{"formula": "amorphous InGaZnO4", "case": "O atom (bonded to 1 In, 1 Ga and 2 Zn; 2.97 Å from the defect) at an O vacancy (charge 0; the missing O was bonded to 1 In and 2 Zn; nearest metals Zn at 1.9 Å, In at 1.9 Å, Zn at 2.3 Å, Ga at 2.8 Å and Ga at 3.0 Å)", "xc": "r2SCAN", "remark": "such values missed their lab check; a learned potential made the glass", "NQCC C_Q for ¹⁷O [MHz]": -2.84, "quadrupolar asymmetry parameter ηQ": 0.70}